| compound | symmetry | system | method | remark | result |
|---|---|---|---|---|---|
| B2 Co2 Hf1 | I4/mmm | compare: mixture | PBEsol | - | PBEsol equilibrium volume 9.89 Å3/atom; E_form at the PBEsol level -0.753 eV atom⁻¹ |
| C1 Ta1 Ti1 | P-1 | - | r²SCAN | - | D_calc 9.90 g cm⁻³; cohesive energy 7.46 eV atom⁻¹; DOS at the Fermi level 0.497 per eV per atom |
| As1 Li1 Sr1 | Pnma | (001) slab | r2SCAN+rVV10 | - | surface energy per unit area 0.9 J/m2 |
| B3 S2 Se1 | C2/m | - | HSE06 | - | magnetic moment 0.0 μB per atom |
| Ga3 Mn2 | P4/m | (121) slab | r²SCAN | - | r2SCAN molecular adsorption energy of H2O -0.44 eV |
| As1 Li1 O6 Te1 | P321 | - | r2SCAN+rVV10 | - | K_0 138 GPa |
| Ba1 Co1 Fe2 | Cmcm | - | r²SCAN | - | shear modulus 9 GPa; Young's modulus 24 GPa |
| Ca1 N2 Ti1 | P4/nmm | (100) slab | r²SCAN | - | surface energy per unit area 1.3 J/m2 |
| Ca1 Ni1 O6 Ta1 Y1 | Pc | - | r2SCAN+U | - | atomic volume 12 Å3/atom |
| La2AlN3 | C2/c | (021) surface | r²SCAN | - | surface energy per unit area 1.3 J/m2 |
| Al4 B9 Sc6 | P-3m1 | neutral v_Al | r²SCAN | - | total magnetic moment change ΔM upon vacancy formation 0.00 μ_B |
| orthorhombic PrGaO3 | - | (112) slab | r²SCAN | 4f levels left out | ionisation energy 6.6 eV |
| BaPbSe2 | Fd-3m | K on Ba's site | the study of a defect (r2SCAN, along one configuration coordinate) | - | room-temperature linewidth of the acceptor emission band 0.37 eV; total Huang-Rhys (HR) factor of the defect centre 31.3 |
| Gd2 Hf2 O7 | Fd-3m | - | r2SCAN, with HSE06's ε∞ | - | static k value 35 |
| KIr4Al3Ge | P4/nmm | - | r2SCAN+rVV10 | - | shear modulus 45 GPa; Young's modulus 108 GPa |
| As4 Mn7 Mo1 | P4mm | - | r²SCAN | - | shear modulus 48 GPa; Young's modulus 121 GPa |
| Y9Co8Ga7 | Pm | - | r²SCAN | - | K_0 75 GPa |
| C3 Cr1 Ti2 | P6_3/mmc | - | r²SCAN | - | atomic volume 9 Å3/atom |
| Al4 Ba1 C1 Mg1 Se6 | F-43m | - | r²SCAN | - | magnetic moment 0.0 μB per atom |
| N2 Pd2 Zr3 | R-3m | (0001) slab | PBEsol | - | surface energy per unit area 1.0 J/m2 |
| ThFeGe2 | P21/m | (11-2) surface | r²SCAN | - | surface energy per unit area 1.1 J/m2 |
| Mg2Ge3O8 | P4332 | - | HSE06 | - | calculated smallest direct gap 5.45 eV; D_calc 4.68 g cm⁻³; decomposition energy (negative if stable) 37 meV atom⁻¹ |
| CaNiIr | Imma | (101) surface, no spin | PBEsol | - | surface energy per unit area 1.5 J/m2 |
| Cs2 Hf1 O3 | Cmce | (001) slab | r²SCAN | - | surface energy per unit area 0.3 J/m2 |
| PbTiSnO6 | P42nm | (110) surface | band alignment in G0W0 (on r2SCAN's bands) | - | G₀W₀ ionization energy (IE) of the lowest-energy facet 8.62 eV; depth of the G0W0 quasiparticle conduction band edge below the vacuum level 5.49 eV |
| Ir1 Ni3 Pt2 | P3m1 | - | r²SCAN | - | ΔH_f 0.0 eV atom⁻¹ |
| Nb2 Se4 Sr1 | Cmm2 | - | HSE06 | - | calculated smallest direct gap 1.21 eV; calculated band gap including spin-orbit coupling 1.07 eV |
| Nb1 O7 Y3 | R-3m | - | r²SCAN | - | atomic volume 13 Å3/atom |
| Ba2 Ir1 Pt1 Si2 | P2_1 | - | r²SCAN | - | magnetic moment 0.0 μB per atom |
| La2 Pb1 Se4 | I-42d | (100) slab | r2SCAN+rVV10 | - | surface energy per unit area 0.6 J/m2 |
| Cu1 K1 P2 S6 | I4/mcm | spin polarisation off | r²SCAN | - | D_calc 2.10 g cm⁻³; cohesive energy 3.38 eV atom⁻¹ |
| F4 V1 | P2_1/c | start: r²SCAN | spin-polarised G0W0@r2SCAN | - | lowest empty d level relative to the conduction band minimum (G0W0 on top of r²SCAN) 0.00 eV |